crystal & space group & system & method & remark & result & experimental value \\
\hline
trigonal PbSbAsO6 & P-31c, trigonal & - & PBEsol & - & hole effective mass (harmonic mean over directions) 0.652 m_e & - \\
orthorhombic manganese monotelluride & Cmc2_1, orthorhombic & - & PBEsol & doubtful & hole effective mass (harmonic mean over directions) 0.754 m_e & MnTe (hexagonal, P63/mmc): hole mass = 0.3 m_e (single crystal, 6e+18 carriers per cm³, 100 K, p-type, from thermopower and resistivity) \\
tetragonal lithium tetrabromopalladate & P4/mmm, tetragonal & - & PBEsol & - & hole effective mass (harmonic mean over directions) 1.276 m_e & - \\
M'-YTaO4 & P2/c & +3% biaxial strain in the (100) plane, other dimensions held & PBEsol & - & hole effective mass (harmonic mean over directions) 2.101 m_e; elastic strain energy 20.45 meV per atom; mean biaxial stress (tension positive) 8.511 GPa & - \\